Calculated properties

reaction Ru(C6H6)* + O* → Ru* + cyclo[CH(O)CHCHCHCHCH]* on Ru(10-11) by r2SCAN+rVV10//rev-vdW-DF2 (remark: the same calculation in rev-vdW-DF2 missed its lab check; the saddle is only one stage's, and another may be higher; DFT didn't follow the whole path) => reaction barrier referenced to the separately adsorbed reactants 2.43 eV
reaction MoH2Cp2* + O* → MoH2(cyclo[CCHCHCHCH])(Cp)* + OH* on Mo(321) by optB88-vdW//rev-vdW-DF2 (remark: the same calculation in rev-vdW-DF2 missed its lab check; a much lower path may exist) => reaction barrier referenced to the separately adsorbed reactants 2.06 eV